DFT results

With ωB97X-D3(BJ), we obtain for the gas-phase protolysis MoClF5 + HCl → MoCl2F4 + HF a length of the reacting Mo–F bond in the first reactant of 1.82 Å, a Mayer bond order of the reacting Mo-F bond in the first reactant of 0.98, an atomic charge of Mo in the first reactant from Hirshfeld population analysis of 1.06 e, a H–Cl interatomic distance for the bond undergoing reaction in the second reactant of 1.28 Å and a MBO(H–Cl) for the reacting bond in the second reactant of 0.99. Calculations on COOH adsorbed on Ir(211) precovered with 1.6 (EtCp) per nm² (1.82 nm² cell) with rev-vdW-DF2 (remark: this method missed its lab check on clean surfaces) yield an energy of formation from H2O(g), CH4(g) and H2(g) of 0.62 eV. With PBEsol on r²SCAN geometries, we obtain for the In_N defect in trigonal NV2 [#162] (most favorable crystallographically distinct site, rich conditions limited only by the pure elements or spontaneous vacancies, no other intermetallics or compounds included) (remark: not checked against measurements) a dissolution energy of In from bulk In (V-rich) of 6.35 eV and a dissolution energy of In from bulk In (N-rich) of 9.73 eV. With LC-ωPBE-D3(BJ)/SMD//B3LYP-D4, we obtain for the combined attack of HF and H3O⁺ on a SiH(GeH3)2-GeH3 cluster representing SiGe with Si–Ge bond rupture in aqueous medium (3 additional explicit water molecules, 1 M preassociated etchant, direct pathway without adduct formation) (remark: this method missed its lab check; a lower path may exist; ωB97M-V's barriers for Ge and SiGe are far above those from measured etch rates) a Gibbs free energy of activation ΔG‡ at 25 °C for the greatest climb from the reactants or any previously reached minimum of 151.6 kJ/mol and a log10 of the per-bond transition state theory rate in s⁻¹ at 25 °C with 1 M preformed etchant complex of -13.8.